Crystal	Case	Theory	Remark	Quadrupole coupling C_Q of ⁷¹Ga [MHz]	Field-gradient asymmetry η
low-density a-InGaZnO₄ (ρ = 5.53 g/cm³)	Ga atom (neighbours O at 1.80, 1.81, 1.84 and 1.95 Å; nearest metal Zn at 3.06 Å; 2.32 Å from the defect) at interstitial H (charge +1; as a hydroxyl; nearest metals Ga at 2.3 Å, Zn at 2.6 Å, Zn at 2.9 Å, Zn at 3.6 Å and Zn at 3.6 Å)	LAK on r2SCAN geometries	such values missed their lab check; a learned potential made the glass; includes a lasting rearrangement of the glass	22.6	0.32